Formula  System  Method  Remark  Result
GaEt3 adsorbed on amorphous InGaZnO4 with 6.9 OH per nm²  coverage 0.86 per nm², intact  ωB97M-V//r²SCAN+rVV10  not checked against measurements; one small patch, and a learned potential made the glass; the surface is metastable, as it has a lower form  adsorption energy (negative if bound) -1.54 eV
CH<sub>2</sub>CH adsorbate on γ-phase TiAl(110) with Al termination  -  r²SCAN+rVV10//rev-vdW-DF2  the same calculation in rev-vdW-DF2 missed its lab check; the slab's lower magnetic state isn't used  formation energy (against CH4(g) and H2(g)) 2.11 eV